When the etch step (*Si)2(*SiH)Si• + CH3Cl(g) → (*Si)2(*SiH)SiCl + CH3(g) (the dangling bond taking Cl from CH3Cl) on Si(100)(2×1) with two H atoms per dimer (one on each Si) (periodic slab with a lateral area of 1.18 nm²) is calculated with HSE06-D3(BJ)//r2SCAN+rVV10 (remark: its k-points omit Γ, so the gap may be too wide), the lowest unoccupied level of the slab (after the step, with any gaseous product gone, relative to vacuum) is -3.61 eV.
We ran HSE06-D3(BJ)//r2SCAN+rVV10 on the etch step (*CH2)SiF3 + HF(g) → *CH3 + SiF4(g) (HF breaking the last Si-C back bond) on α-cristobalite SiO2(101) with 4.9 single silanols per nm² (1.63 nm² cell) and found that its lowest unoccupied level of the slab (after the step, with any gaseous product gone, relative to vacuum) is -1.27 eV.
When the etch step (*Ge)2(*GeH)Ge(OH) + HF(g) → (*Ge)2(*GeH)GeF + H2O(g) (HF replacing OH) on germanium (100)-(2×1) surface whose dimers each carry one OH and one H, with OH always on the same side of the row (Ge with initial-state bonds to O at 1.80 Å and to Ge at 2.44, 2.45 and 2.52 Å, 1.80 Å bond cleaving, in a 1.28 nm² cell) is calculated with HSE06-D3(BJ)//r2SCAN+rVV10 (remark: its k-points omit Γ, so the gap may be too wide), the lowest unoccupied level of the slab (after the step, with any gaseous product gone, relative to vacuum) is -3.82 eV.